Computed values

1. ordered Rb₀.₅K₀.₅Sr₀.₇₅Ca₀.₂₅As (space group Fmm2): DFT-PBEsol (remark: without LO-TO splitting) top zone-centre optical mode 204 cm⁻¹
2. RhPdZnGa (space group Cmm2): PET-OMat-S (machine-learned potential) atomic volume 14.2 Å³ per atom
3. BeMgSe₂ (space group I4̄2d): PBEsol+D3 conduction-band effective mass 0.33 m_e
4. InGaTe3 (space group Cmc21): MACE-MPA-0+D3(BJ) (machine-learned potential) atomic volume 30.9 Å³ per atom
5. OsSi₂ (space group Fm3̄m): AM05 atomic volume 15.2 Å³ per atom
6. ordered KSe₀.₇₅S₀.₂₅ (space group P3m1): DFT-PBEsol lowest ω_opt(Γ) (< 0 if imaginary) 42.73 cm⁻¹
7. Ne (space group Pm-3n): HSE06+D3 (remark: doubtful: two programs disagree under rVV10) atomic volume 19.2 Å³ per atom
8. NbRu₃ (space group Pmm2): hybrid DFT (HSE06) (remark: doubtful: it includes the strain energy of another functional's geometry) formation enthalpy -0.11 eV per atom
9. ordered Mg₀.₅Cd₀.₅Te (space group P4̄m2), (001) plane strained biaxially by -1.2%: PET-OMAD-S+D3(BJ) (machine-learned potential) atomic volume 32.3 Å³ per atom
10. HfAu (space group P4/mmm): DFT-PBEsol density of electronic states g(E) within roughly 0.2 eV on either side of the Fermi level 0.990 states/eV per atom, mean Fermi speed 5.520 10⁵ m/s, Drude plasma energy ħω_p averaged over directions 7.072 eV, in-plane Drude plasma frequency 7.486 eV, bare c-axis plasma frequency ω_p,c 6.160 eV, product of resistivity and electron mean free path, averaged over directions 6.354 10⁻¹⁶ Ω m²
11. ordered Cd₀.₈₇₅Zn₀.₁₂₅Se (space group P3m1): DFT-PBEsol formation enthalpy -0.57 eV per atom
12. MnPdCuGe₂ (space group I4̄m2): WC net magnetic moment μ 0.73 Bohr magnetons per atom
13. Hf₃InB (space group Pm3̄m): DFT (LDA) (remark: without LO-TO splitting) top zone-centre optical mode 652 cm⁻¹
14. Rb6Au4BrCl (space group I4/mmm): DFT (r2SCAN) computed lowest direct band-gap energy E_dir 1.526 eV
15. Ti5V3 (space group P4/mmm): DFT-PBEsol second-order elastic constant C33 161.3 GPa, second-order elastic constant C44 31.77 GPa, polycrystalline Poisson's ratio ν (Hill average) 0.393, aggregate compressional wave velocity V_P 5.704 km s⁻¹, transverse wave speed c_T in a polycrystalline solid 2.396 km s⁻¹, θ_D from elastic constants 326.0 K
16. BeZnTe₂ (space group P3m1), (0001) plane strained biaxially by -2.25%: DFT (r2SCAN) atomic volume 24.7 Å³ per atom
17. Ni₂PtAg₃Bi₆ (space group R3̄), (0001) plane strained biaxially by -1%: hybrid DFT (HSE06) atomic volume 23.0 Å³ per atom
18. ZrSSe (space group P3m1): HSE06+D3(BJ) computed lowest direct band-gap energy E_dir 1.519 eV
19. 2H-ScCuO2 (space group P63/mmc): hybrid DFT (HSE06) computed bandgap 3.69 eV; vs measured: ScCuO2 (phase not stated): band gap 3.5 eV
20. chalcopyrite CuBSe2 (space group I-42d), -1.5% biaxial strain in the (100) plane: hybrid DFT (HSE06) computed bandgap 2.27 eV
21. Fe₃GaSi₂ (space group P6/mmm): HSE12 atomic volume 14.3 Å³ per atom
22. Li₄AgCl₅ (space group R3m): PET-OMat-S (machine-learned potential) second-order elastic constant C44 7.57 GPa, polycrystalline Poisson's ratio ν (Hill average) 0.357, aggregate compressional wave velocity V_P 3.869 km s⁻¹, transverse wave speed c_T in a polycrystalline solid 1.822 km s⁻¹, θ_D from elastic constants 217.3 K
23. CaMg5N4 (space group C2): DFT (r2SCAN) formation enthalpy -0.85 eV per atom
24. AlBN2 (space group Pmc21), -1.2% biaxial strain in the (100) plane: RS-DDH computed lowest direct band-gap energy E_dir 6.508 eV